First-principles data

compound & symmetry & theory & result \\
\hline
CsK₂Au₃P₂ & R3̄m & r2SCAN+rVV10 & abs(CQ) for K 0.330 MHz; highest K NQR frequency 0.165 MHz; principal component of the electric field gradient at the phosphorus site -0.87 ×10²¹ V/m²; P quadrupolar asymmetry parameter ηQ 0.00 \\
Sr3CaCoO6 & R-3c & r2SCAN+U & abs(CQ) for Ca 7.25 MHz; highest Ca NQR frequency 1.55 MHz; principal component of the electric field gradient at the cobalt site 13.8 ×10²¹ V/m²; Co quadrupolar asymmetry parameter ηQ 0.52; abs(CQ) for Co 140 MHz; highest Co NQR frequency 29.1 MHz \\
NaMn(SO₄)₂ & C2/m & r2SCAN+U & abs(CQ) for Mn 49.7 MHz; highest Mn NQR frequency 14.9 MHz; principal component of the electric field gradient at the sulfur site -3.22 ×10²¹ V/m²; S quadrupolar asymmetry parameter ηQ 0.93; abs(CQ) for S 5.40 MHz; highest S NQR frequency 3.07 MHz \\
NbNiPd & Pmmn & r2SCAN & abs(CQ) for Ni 9.00 MHz; highest Ni NQR frequency 4.79 MHz; principal component of the electric field gradient at the palladium site 7.15 ×10²¹ V/m²; Pd quadrupolar asymmetry parameter ηQ 0.13; abs(CQ) for Pd 114 MHz; highest Pd NQR frequency 34.1 MHz \\